## monoclinic CuO2Y in P21/m
r2SCANh results
volume: 15 Å³/atom

## BaB4N5H in P21/c
DFT-r2SCAN results
density: 2.94 g/cm³
energy above competing phases: 26 meV/atom
cohesive energy: 6.03 eV/atom

## tetragonal BaO4Ru in I41/a
DFT-r2SCAN results
largest atomic moment: 0.80 μB
magnetisation: 0.00 T
lead of parallel spins over the best other order: -6 meV per magnetic atom

## LiMg4S4Cl in I4/mmm
r2SCAN+rVV10 results
density: 2.58 g/cm³
energy above competing phases: 19 meV/atom
cohesive energy: 4.01 eV/atom

## hexagonal GdIr3Sn2 in P6mm
DFT-r2SCAN results
density: 13.43 g/cm³
energy above competing phases: 74 meV/atom
cohesive energy: 5.81 eV/atom
states at Fermi level: 0.23 per eV per atom

## monoclinic Nb3O19P3Ti2 in P2/c, point defect Na(i)
DFT-r2SCAN results
volume that one added Na atom takes up: 14.6 Å³
change of the cell's net moment with one Na atom added: 0.35 μB

## cubic Al16CaCo7O32 in P-43m
r2SCAN+U results
remark: the magnetic order is undecided
net moment: 0.1 μB/atom

## RbW2O4F5 in C2/m
HSE06+D3 results
energy of formation: -2.5 eV/atom

## CuGe2N3 in Cmc21, (010) surface
DFT-r2SCAN results
surface energy: 1.5 J/m2

## monoclinic Bi4Hf4LiRe16Ta14 in Cm
DFT-r2SCAN results
energy of formation: -0.4 eV/atom

## zincblende Sn0.5Ge0.5
DFT-r2SCAN results
shear modulus: 36 GPa
Young's modulus: 88 GPa

## monoclinic Ca7Ge16O40Pt in Pm
r2SCANh results
net moment: 0.0 μB/atom

## triclinic B3Bi2Br3 in P1
r2SCAN+rVV10 results
energy of formation: -0.4 eV/atom

## hexagonal As2CaIn2 in P63/mmc
r2SCAN+rVV10 results
energy of formation: -0.8 eV/atom

## WMoTeSe3 in Cm, (101) surface
DFT-r2SCAN results
remark: may be polar
surface energy: 0.7 J/m2

## tetragonal CsOTe2Ti2 in P4/mmm
r2SCAN+rVV10 results
density: 5.48 g/cm³
cohesive energy: 4.80 eV/atom
states at Fermi level: 0.09 per eV per atom